RbSi2N2I3 (Pmmn), on the lattice of RbC2N2I3 by GGA-PBEsol → average nearest-neighbor distance 2.287 Å, first-shell ⟨d⟩ at the Si site 1.593 Å
orthorhombic Hf2MnVPt4 (Cmmm), in the unit cell of Mo2MnVPt4 by GGA-PBEsol → net magnetization 0.30 μB per atom
orthorhombic Ti3WN2 (Imm2) by GGA-PBEsol (remark: without LO-TO splitting) → top zone-centre optical mode 682 1/cm
rhombohedral TaZrC2 (R3m) by GGA-PBEsol → product of resistivity and electron mean free path in the ab plane 10.17 10⁻¹⁶ Ω m², out-of-plane (c-axis) ρλ product 21.14 10⁻¹⁶ Ω m²
cubic Cu3AsSe4 (P-43m) by GGA-PBEsol (remark: without LO-TO splitting) → top zone-centre optical mode 219 1/cm
orthorhombic Ag2HgGeS2Se2 (Fmm2) by HSE12s → computed band-gap energy 0.94 eV
orthorhombic SnSb3 (Pmm2) by r²SCAN+SOC → atomic volume 30.5 A^3/atom
tetragonal NbNi2Cu (I4/mmm) by r²SCAN → E_form -0.14 eV/atom
orthorhombic MgSnPBi (I2_12_12_1) by PET-OMAD-S (machine-learned potential) → E_form -0.10 eV/atom
monoclinic AlGaSb2O8 (P2), (001) plane strained biaxially by +1% by PET-OMat-S (machine-learned potential) → E(ε) − E(0) 2.208 meV/atom, average in-plane stress (tensile positive) 3.249 GPa
ZnAl4As4S (R3m), +0.8% biaxial strain in the (0001) plane by r²SCAN (remark: without LO-TO splitting) → top zone-centre optical mode 450 1/cm
monoclinic SnSiSe3 (P2_1/c) by mTASK → effective mass of electrons 0.64 m_0
trigonal GeBi4Te7 (P-3m1), +4.5% [1-100]/[0001] shear strain by HSE → computed minimum direct band gap 0.914 eV [measured: unstrained GeBi4Te7 (P-3m1): band gap = 0.21 eV (electrical resistivity)]
tetragonal Ba5In (P4/mmm), (100) plane strained biaxially by -1.2% by MACE-MPA-0 (machine-learned potential) (remark: without LO-TO splitting) → top zone-centre optical mode 86 1/cm
monoclinic HfSn2S4Se2 (Cm) by PET-OMAD-S+D3(BJ) (machine-learned potential) → lowest optical-branch frequency at the BZ center (negative for an imaginary mode) 48.94 1/cm
MgZn2Ga2O6 (R3m) by r²SCAN → harmonic average of the effective mass of holes over crystal directions 1.417 m_0